compound  symmetry  method  energy offset ΔE to the next same-spin valence band [eV]
TlMnSnCl5  C2/c, #15  r²SCAN+U+rVV10  0.32